Cu₂Pt₇Ba₃ (space group R3̄m)
functional: r²SCAN
remark: metallic, and in good metals electrons carry most of the heat
Pugh ratio (K/G): 2.63
speed of longitudinal sound waves: 3.74 km/s
transverse sound velocity: 1.88 km/s
average sound velocity: 2.11 km/s
characteristic Debye temperature Θ: 233 K
minimal lattice thermal conductivity (k_min): 0.57 W/mK